Computed values

amorphous HfO2 with 6.7×10¹⁴ OH/cm², reaction [C7H5O2]* + Hf(NMe2)4 → NMe2* + [C7H5O2]Hf(NMe2)3* (Hf(NMe2)4 = tetrakis(dimethylamido)hafnium) at a full inhibitor layer of benzoic acid (bound by PhCOOH + OH* → C7H5O2* + H2O; 5.0 per nm²), less one molecule per cell,, 1.19 nm² supercell, gas pressure 10 Pa by transition-state theory on HSE06-D3(BJ)//r2SCAN+rVV10 (remark: not checked against measurements; from a constrained structure, not a true saddle; one patch of a glass that a learned potential made; the final products' energy is unknown; with estimated vibrations) -> log10(r_net / s⁻¹) per site at 150 °C, competing reactions neglected -47.5, log10(r_net / s⁻¹) per site at 250 °C, competing reactions neglected -39.9, log10(r_net / s⁻¹) per site at 350 °C, competing reactions neglected -34.7
bare W(110) slab, HfCl4 adsorbed on a full inhibitor layer of phenylphosphonic acid (bound by PhPO3H2 → PC6H6O3* + ½ H2; 2.0 per nm²), 1.48 nm² supercell, gas pressure 10 Pa by transition-state theory on r2SCAN+rVV10 (remark: not checked against measurements; with estimated vibrations) -> base-10 logarithm of the equilibrium fractional coverage of the intact adsorbate at 250 °C, without reactions -0.4